Calculated properties

tetragonal P42/nmc Hf₀.₇₅Zr₀.₂₅O₂ with Ga substituting 12.5% of the cation sites and charge-compensating vacancies on 3.12% of the O sites, stress-free, one quasi-random Hf21Zr7Ga4O62 cell by HSE06 on r2SCAN+rVV10 geometries (remark: not checked against measurements; the tetragonal cell is distorted, and is tetragonal only on average) → highest filled level relative to the polar Pca21 phase's (aligned at the anions) 0.02 eV, lowest empty level relative to the polar Pca21 phase's (aligned at the anions) 0.00 eV
amorphous 3:2:1 indium-gallium-zinc oxide, Ga atom (bonded to 4 O; to 5 O without the defect; 2.16 Å from the defect) at an O vacancy (charge 0; the missing O was bonded to 2 In and 1 Ga; nearest metals In at 1.5 Å, In at 1.8 Å, Ga at 2.2 Å, In at 3.6 Å and Ga at 3.7 Å) by DFT-r2SCAN (remark: not checked against measurements; a learned potential made the glass; the structure isn't a minimum in HSE06; with the core hole its sign may differ) → initial-state Ga 1s binding-energy shift (relative to its element's mean in the defect-free film) 0.27 eV, initial-state Ga 1s binding-energy shift (relative to the same atom without the defect) 0.71 eV
C [Fd-3m], Be on C's site next to Si on C's site, charge -1, spin 1/2, about C3v symmetry, nucleus: C with 4 C at 1.53 to 1.56 Å, 3.77 Å from the atom with the most spin, mean of 3 alike by r2SCAN on HSE06 geometries (remark: in a test radical the isotropic part was over 25% off the all-electron value) → isotropic ¹³C hyperfine coupling a 20.8 MHz, axial ¹³C hyperfine coupling b (A∥ = a + 2b) 3.05 MHz
amorphous Ga₂O₃ (a-Ga₂O₃), O atom (bonded to 3 Ga; 2.77 Å from the defect) at an O vacancy holding one H (charge +1; as H on metal; the missing O was bonded to 3 Ga; nearest metals Ga at 2.0 Å, Ga at 2.0 Å, Ga at 2.2 Å, Ga at 3.1 Å and Ga at 3.3 Å) by DFT-r2SCAN (remark: such values missed their lab check; a learned potential made the glass) → quadrupole coupling C_Q of ¹⁷O 5.63 MHz, field-gradient asymmetry η 0.44
Al₄Sb₃As [P4̄3m], Si-for-Al substitution (Si_Al), an ordered alloy by r2SCAN+rVV10 with HSE06 band edges + a hydrogenic model with r2SCAN's band mass (remark: spin-orbit coupling matters here, and is left out; this method missed its lab check) → transition level above valence band (+1/0) 1.40 eV, transition level below conduction band (+1/0) 0.02 eV
low-cristobalite SiO₂(101) (single-silanol coverage: 4.9 nm⁻²), band of the symmetric C-H stretch of CH3 bonded to Hf (one mode per cell) at the reacting site after the step O-H* + Hf(MeCp)2Me(OMe) → O-Hf(MeCp)2Me* + MeOH, 1.6 nm² cell by rev-vdW-DF2 (remark: the product may have lower forms) → mean length of the stretching bonds 1.105 Å
Li-doped ZnSe (F-43m, 6.25% of Zn sites substituted, 1.4×10²¹ cm⁻³), periodic array of neutral dopants, at the undoped r2SCAN lattice, no spin-orbit coupling by TASK on r2SCAN geometries (remark: not checked against measurements) → shift of the valence band edge on doping (aligned at the host's cores) 0.077 eV, spectral weight kept by the valence band edge 98 %, share of the valence band edge on Li 0.5 %, shift of the conduction band edge on doping (aligned at the host's cores) 0.227 eV, spectral weight kept by the conduction band edge 95 %, share of the conduction band edge on Li 0.4 %
zinc-blende InSb [F-43m], interstitial Au by DFT-HSE06 (remark: a lower state may be missing; this method missed its lab check) → highest stable charge 1 e, lowest stable charge 0.00 e
thermal ALD of Ni2Al3 on Al-terminated Ni2Al3(10-11) from NiCp2, then AlCl3, then H2, doses: 10 Pa for 2 s then 100 Pa for 10 s then 100 Pa for 10 s, with 5 s purges by a mean-field microkinetic model on RPBE//rev-vdW-DF2 (worse than guessing on published processes) (remark: this model missed its lab check; the model has no sink for the precursor's carbon, so any that stays limits growth; no growth of Ni2Al3; that may be false, as this functional puts deposition too far uphill) → net Al growth per cycle (100 °C) 0.00 atoms/nm², net Ni growth per cycle (100 °C) 0.00 atoms/nm², net Al growth per cycle (200 °C) -0.015 atoms/nm², net Ni growth per cycle (200 °C) 0.00 atoms/nm², net Al growth per cycle (400 °C) -0.026 atoms/nm², net Ni growth per cycle (400 °C) 0.00 atoms/nm²
AlN, P-for-Al substitution (P_Al), net spin 1 μB at charge +1 and 0 μB at charge 0, in a metastable form at charge 0 by DD-r2SCAN (remark: one charge is never the lowest (negative U); one vibration describes it poorly; such values missed their lab check) → Huang Rhys factor (charge +1, from the geometry of charge 0) 39, effective phonon energy (charge +1, along the +1/0 configuration coordinate) 52 meV, Huang Rhys factor (charge 0, from the geometry of charge +1) 51, effective phonon energy (charge 0, along the +1/0 configuration coordinate) 45 meV, emission width at 0 K (hole capture at charge 0) 0.55 eV
isolated slab with 6 metal-atom layers built from bulk P42/nmc HfO₂ in the (110) orientation, indexed on a 3.6 × 3.6 × 5.2 Å cell, with 1 NH3 taken up on each face per 26 Å² cell by r2SCAN+rVV10 (remark: not checked against measurements; it may have no barrier to the lower form; sensitive to the arrangement of H; only metastable; the k-mesh can miss a band edge) → electron affinity (from the bulk band edge, mean of both faces) 1.57 eV
antipolar orthorhombic (Pbca) ZrO2 with Y on 6.25% of the cation sites and W on 3.12% of the cation sites, stress-free, one quasi-random Zr29Y2WO64 cell by DFT (LDA) (remark: not checked against measurements) → calculated band gap (counting any defect levels) 2.6 eV
Mo(CH₃O)Cl₃ + CH₃OH → Mo(CH₃O)₂Cl₂ + HCl (gas-phase protonolysis) by transition-state theory with Eckart tunneling on r2SCAN-D4//ωB97X-D3(BJ) (remark: the same calculation in ωB97M-V missed its lab check on rates; overstated, as the saddle lies below the reactants) → log10 of the rate constant in cm³ molecule⁻¹ s⁻¹ (100 °C, high-pressure limit) -12.5, log10 of the rate constant in cm³ molecule⁻¹ s⁻¹ (200 °C, high-pressure limit) -12.7, log10 of the rate constant in cm³ molecule⁻¹ s⁻¹ (300 °C, high-pressure limit) -13.0, log10 of the rate constant in cm³ molecule⁻¹ s⁻¹ (400 °C, high-pressure limit) -13.2
Al on Si's site with added H near the interface of nitrided SiO2 on the polar faces of 4H-SiC, 0.5 Å into the 4H-SiC from interface 1, the Si face, (0001), of 4H-SiC against nitrided SiO2 by DFT-r2SCAN (remark: one site in one model; its depth differs with its charge; the same calculation in HSE06 missed its lab check) → transition level above valence band of 4H-SiC (0/-2) 1.77 eV
β-Si₃N₄(0001) precovered with 6.0 F nm⁻² and 6.0 NH nm⁻², with a further 4.0 HF nm⁻² adsorbed, 1.50 nm² cell by HSE06//r2SCAN+rVV10 (remark: a rebuilt layer, which a real surface needn't reach) → lowest unoccupied level of the slab's upper half (relative to vacuum) -0.85 eV
InAl3P4 [P-43m], Ru on In's site, an ordered alloy by DFT-r2SCAN → distance from the Ru atom to its nearest neighbour, P (charge +1) 2.30 Å, displacement of the Ru atom from the lattice site (charge +1) 0.01 Å, distance from the Ru atom to its nearest neighbour, P (charge 0) 2.31 Å, displacement of the Ru atom from the lattice site (charge 0) 0.08 Å, distance from the Ru atom to its nearest neighbour, P (charge -1) 2.34 Å, displacement of the Ru atom from the lattice site (charge -1) 0.00 Å
Ga-N bond cleavage of GaF₂(H₂O)-NHGa(OH)₂(H₂O) by aqueous H₂O₂ on a path conserving the O-O bond of H₂O₂, with GaF₂(H₂O)-NHGa(OH)₂(H₂O) a cluster model of GaN, 3 further explicit waters, etchant at 1 mol/L, an alternative to the lowest path found, a path on which the metal first binds the new group by ωB97M-V/C-PCM//B3LYP-D4 (remark: this method missed its lab check; the metal has fewer neighbors than in many solids, so may react far more easily than its film; the metal may hold too few waters; ωB97M-V's barriers on metals are below measured ones; forms with a further bridge, which can be much lower, were left out) → Gibbs energy barrier at 25 °C (largest rise from the reactants or any minimum reached first) 73.3 kJ/mol
bixbyite-structure Y₂O₃(111) after fluorination, 9.3 F·nm⁻², etch step *YF3 + *O + HF(g) + HF(g) → *YF3-F + *O-H + HF(g) (HF splitting its H-F bond over YF3 and O, with a second HF as the proton's relay), 1.94 nm² cell by r2SCAN+rVV10 (remark: the surface has many forms, and lower ones may exist) → change in the cell's outward dipole (after the step, with any gaseous product gone, from the surface before the step) -0.18 e Å
step TaF₅* + H* → TaF₄* + HF* on Al-terminated Al₃Ta(110) at a pre-existing H coverage of 17.2 per nm², 1.4 nm² cell by RPBE//rev-vdW-DF2 (remark: the surface itself rearranges; the barrier may be too high, as the path starts above the reactants' lowest state; the layer rearranges into a higher form than its reference, and a lower one may exist; the search may have missed a lower arrangement of the layer; may include a further rebuilding of the surface; only an estimate, as no saddle converged) → activation barrier from the separately adsorbed reactants 4.36 eV
the reaction AlH(CH3)2* → AlH(CH3)* + CH3* on Al/Ir-terminated IrAl(110) precovered with 7.8 CH3 per nm², 1.02 nm² cell by optB88-vdW//rev-vdW-DF2 (remark: the same calculation in rev-vdW-DF2 missed its lab check on clean surfaces' barriers; the saddle has no imaginary mode on a rigid slab; the surface itself rearranges; the layer rearranges into a higher form than its reference, and a lower one may exist; any barrier to entering the layer is left out) → energy of the transition state relative to the gas-phase reactant 1.06 eV
α-Al2O3 [R-3c], C on Al's site next to Mg on Al's site, charge +1, spin 1/2, about C1 symmetry, nucleus: Mg with 6 O at 1.94 to 2.27 Å, part of the defect, 1.96 Å from the atom with the most spin by r2SCAN on HSE06 geometries (remark: the isotropic part lacks core polarization) → isotropic ²⁵Mg hyperfine coupling a 2.78 MHz, axial ²⁵Mg hyperfine coupling b (A∥ = a + 2b) -0.28 MHz
c-BN, Be–vacancy complex (Be_B–Va_N), charge +2 by DFT-r2SCAN (remark: such values missed their lab check) → initial-state N 1s binding-energy shift from the perfect crystal (mean over 3 atoms 1.9 Å from the defect's centre) 0.25 eV, initial-state N 1s binding-energy shift from the perfect crystal (mean over 3 atoms 2.7 Å from the defect's centre) 1.67 eV, initial-state N 1s binding-energy shift from the perfect crystal (mean over 3 atoms 3.3 Å from the defect's centre) 1.78 eV
a-InZnO (In:Zn = 5:1), O atom (bonded to 3 In and 1 Zn; to 4 In without the defect; 3.19 Å from the defect) at an O vacancy holding two H (charge 0; as two H on metals; the missing O was bonded to 3 In; nearest metals In at 1.8 Å, In at 2.3 Å, In at 2.4 Å, In at 3.1 Å and In at 3.3 Å) by HSE06 on r2SCAN geometries (remark: such values missed their lab check; a learned potential made the glass) → quadrupole coupling C_Q of ¹⁷O 2.09 MHz
clean Si(111)-(2×2) adatom surface, band of the symmetric Si-Cl stretch of Cl bonded to Si (mixed with the Si-Si stretch of SiH bonded to two Cl and Si; one mode per cell) at the reacting site after the step SiH2Cl2(g) → SiHCl2* + H* (at an adatom and the nearest rest atom (bare Si and bare Si)), 1.5 nm² cell by rev-vdW-DF2 (remark: not checked against measurements; the product may have lower forms) → infrared intensity (per cell, field normal to the surface) 11 km/mol